First-principles data

ordered Hf₀.₅Zr₀.₅O₂ (Pc, #7), (Hᵢ–Sc_Hf) defect complex, net spin 1 μB at charge +1 and 0 μB at charge 0, in a metastable form at charge +1 by HISS (remark: such values missed their lab check) -> energy released on relaxing charge state +1 from the equilibrium geometry of charge state 0 to its own 1.35 eV, HR factor, q = +1, starting at the q = 0 geometry 35, effective phonon frequency ħΩ for charge state +1 in the +1/0 configuration coordinate diagram 34 meV, energy released on relaxing charge state 0 from the equilibrium geometry of charge state +1 to its own 1.44 eV, HR factor, q = 0, starting at the q = +1 geometry 35, effective phonon frequency ħΩ for charge state 0 in the +1/0 configuration coordinate diagram 36 meV
monoclinic HfO2 (P21/c), Si on Hf's site next to W on Hf's site, net spin 1 μB at charge -1 and 2 μB at charge -2, in a metastable form at charge -2 by HSE06 (remark: may be a broken-symmetry spin state; such values missed their lab check) -> energy released on relaxing charge state -1 from the equilibrium geometry of charge state -2 to its own 1.17 eV, HR factor, q = -1, starting at the q = -2 geometry 22, effective phonon frequency ħΩ for charge state -1 in the -1/-2 configuration coordinate diagram 48 meV, energy released on relaxing charge state -2 from the equilibrium geometry of charge state -1 to its own 1.00 eV, HR factor, q = -2, starting at the q = -1 geometry 20, effective phonon frequency ħΩ for charge state -2 in the -1/-2 configuration coordinate diagram 43 meV
wurtzite ZnO, As_O, net spin 2 μB at charge +1 and 1 μB at charge 0 by HSE06 (remark: such values missed their lab check) -> energy released on relaxing charge state +1 from the equilibrium geometry of charge state 0 to its own 0.64 eV, HR factor, q = +1, starting at the q = 0 geometry 24, effective phonon frequency ħΩ for charge state +1 in the +1/0 configuration coordinate diagram 21 meV, energy released on relaxing charge state 0 from the equilibrium geometry of charge state +1 to its own 0.67 eV, HR factor, q = 0, starting at the q = +1 geometry 22, effective phonon frequency ħΩ for charge state 0 in the +1/0 configuration coordinate diagram 24 meV
InGaZnO₄ (P2/m, #10), (Fᵢ–Si_Ga) defect complex, with its cations ordered, net spin 1 μB at charge +1 and 0 μB at charge 0, in a metastable form at charge 0 by r2SCAN (remark: the same atoms are lower as another defect; one charge would lose its carrier to a band; from an extrapolated curve; such values missed their lab check) -> energy released on relaxing charge state +1 from the equilibrium geometry of charge state 0 to its own 0.57 eV
c-Si, (Pt_Si–Al_Si) defect complex, net spin 0 μB at charge +1 and 1 μB at charge 0 by HSE06 (remark: such values missed their lab check) -> energy released on relaxing charge state +1 from the equilibrium geometry of charge state 0 to its own 0.14 eV, HR factor, q = +1, starting at the q = 0 geometry 10, effective phonon frequency ħΩ for charge state +1 in the +1/0 configuration coordinate diagram 13 meV, energy released on relaxing charge state 0 from the equilibrium geometry of charge state +1 to its own 0.15 eV, HR factor, q = 0, starting at the q = +1 geometry 11, effective phonon frequency ħΩ for charge state 0 in the +1/0 configuration coordinate diagram 13 meV
wurtzite AlN (P63mc), W on Al's site, net spin 1 μB at charge +2 and 2 μB at charge +1 by HSE06 (remark: such values missed their lab check) -> energy released on relaxing charge state +2 from the equilibrium geometry of charge state +1 to its own 0.80 eV, HR factor, q = +2, starting at the q = +1 geometry 16, effective phonon frequency ħΩ for charge state +2 in the +2/+1 configuration coordinate diagram 43 meV, energy released on relaxing charge state +1 from the equilibrium geometry of charge state +2 to its own 0.79 eV, HR factor, q = +1, starting at the q = +2 geometry 16, effective phonon frequency ħΩ for charge state +1 in the +2/+1 configuration coordinate diagram 42 meV
alpha-Al₂O₃ (R3̄c, #167), (Hᵢ–Zn_Al) defect complex, net spin 0 μB at charge 0 and 1 μB at charge -1, in a metastable form at charge 0 by DD-r²SCAN (remark: one charge is never the lowest (negative U); from an extrapolated curve; such values missed their lab check) -> energy released on relaxing charge state -1 from the equilibrium geometry of charge state 0 to its own 4.14 eV
cubic diamond (C), (V_C–V_C) defect complex, net spin 1 μB at charge +1 and 2 μB at charge 0 by DD-r²SCAN (remark: the spin is unsure; such values missed their lab check) -> energy released on relaxing charge state +1 from the equilibrium geometry of charge state 0 to its own 0.10 eV, HR factor, q = +1, starting at the q = 0 geometry 1.3, effective phonon frequency ħΩ for charge state +1 in the +1/0 configuration coordinate diagram 76 meV, energy released on relaxing charge state 0 from the equilibrium geometry of charge state +1 to its own 0.11 eV, HR factor, q = 0, starting at the q = +1 geometry 1.3, effective phonon frequency ħΩ for charge state 0 in the +1/0 configuration coordinate diagram 82 meV
A-La₂O₃, vanadium replacing La, net spin 1 μB at charge +1 and 2 μB at charge 0 by HISS (remark: such values missed their lab check) -> energy released on relaxing charge state +1 from the equilibrium geometry of charge state 0 to its own 1.54 eV, HR factor, q = +1, starting at the q = 0 geometry 33, effective phonon frequency ħΩ for charge state +1 in the +1/0 configuration coordinate diagram 43 meV, energy released on relaxing charge state 0 from the equilibrium geometry of charge state +1 to its own 1.56 eV, HR factor, q = 0, starting at the q = +1 geometry 37, effective phonon frequency ħΩ for charge state 0 in the +1/0 configuration coordinate diagram 39 meV
bixbyite In₂O₃, (V_In–F_O) defect complex, on the In site with 6 O neighbours at a mean 2.19 Å, net spin 1 μB at charge +1 and 0 μB at charge 0 by HSE06 (remark: one charge is never the lowest (negative U); a lower electronic state was found; such values missed their lab check) -> energy released on relaxing charge state +1 from the equilibrium geometry of charge state 0 to its own 1.41 eV, HR factor, q = +1, starting at the q = 0 geometry 41, effective phonon frequency ħΩ for charge state +1 in the +1/0 configuration coordinate diagram 31 meV, energy released on relaxing charge state 0 from the equilibrium geometry of charge state +1 to its own 1.46 eV, HR factor, q = 0, starting at the q = +1 geometry 44, effective phonon frequency ħΩ for charge state 0 in the +1/0 configuration coordinate diagram 30 meV
alpha-quartz SiO₂ (P3₂21, #154), (Hᵢ–V_Si) defect complex, net spin 0 μB at charge -1 and 1 μB at charge -2 by HISS (remark: a lower electronic state was found; one charge is never the lowest (negative U); such values missed their lab check) -> energy released on relaxing charge state -1 from the equilibrium geometry of charge state -2 to its own 3.78 eV
4H-SiC (P6₃mc, #186), (Hᵢ–Si_C) defect complex, on the hexagonal site of C, net spin 0 μB at charge +1 and 1 μB at charge 0, in a metastable form at charge +1 by HISS (remark: one charge is never the lowest (negative U); such values missed their lab check) -> energy released on relaxing charge state +1 from the equilibrium geometry of charge state 0 to its own 1.05 eV
cubic InP (F4̄3m, #216), Ni_In, net spin 3 μB at charge 0 and 2 μB at charge -1 by r2SCAN (remark: such values missed their lab check) -> energy released on relaxing charge state 0 from the equilibrium geometry of charge state -1 to its own 0.13 eV, HR factor, q = 0, starting at the q = -1 geometry 8.4, effective phonon frequency ħΩ for charge state 0 in the 0/-1 configuration coordinate diagram 14 meV, energy released on relaxing charge state -1 from the equilibrium geometry of charge state 0 to its own 0.14 eV, HR factor, q = -1, starting at the q = 0 geometry 8.5, effective phonon frequency ħΩ for charge state -1 in the 0/-1 configuration coordinate diagram 14 meV
periclase (MgO), Nb_Mg, net spin 0 μB at charge +3 and 1 μB at charge +2 by HSE06 (remark: such values missed their lab check) -> energy released on relaxing charge state +3 from the equilibrium geometry of charge state +2 to its own 1.25 eV, HR factor, q = +3, starting at the q = +2 geometry 15, effective phonon frequency ħΩ for charge state +3 in the +3/+2 configuration coordinate diagram 79 meV, energy released on relaxing charge state +2 from the equilibrium geometry of charge state +3 to its own 1.27 eV, HR factor, q = +2, starting at the q = +3 geometry 16, effective phonon frequency ħΩ for charge state +2 in the +3/+2 configuration coordinate diagram 76 meV
monoclinic ZrO2 (P21/c), Pt on Zr's site, net spin 1 μB at charge +1 and 0 μB at charge 0 by DD-r²SCAN (remark: such values missed their lab check) -> energy released on relaxing charge state +1 from the equilibrium geometry of charge state 0 to its own 0.93 eV, HR factor, q = +1, starting at the q = 0 geometry 23, effective phonon frequency ħΩ for charge state +1 in the +1/0 configuration coordinate diagram 34 meV, energy released on relaxing charge state 0 from the equilibrium geometry of charge state +1 to its own 1.05 eV, HR factor, q = 0, starting at the q = +1 geometry 24, effective phonon frequency ħΩ for charge state 0 in the +1/0 configuration coordinate diagram 38 meV
alpha-quartz GeO₂ (P3₁21, #152), Mg_Ge, net spin 4 μB at charge +2 and 3 μB at charge +1, in a metastable form at charge +2 and +1 by HISS (remark: the same atoms are lower as another defect; such values missed their lab check) -> energy released on relaxing charge state +2 from the equilibrium geometry of charge state +1 to its own 1.33 eV, HR factor, q = +2, starting at the q = +1 geometry 42, effective phonon frequency ħΩ for charge state +2 in the +2/+1 configuration coordinate diagram 27 meV, energy released on relaxing charge state +1 from the equilibrium geometry of charge state +2 to its own 1.38 eV, HR factor, q = +1, starting at the q = +2 geometry 37, effective phonon frequency ħΩ for charge state +1 in the +2/+1 configuration coordinate diagram 33 meV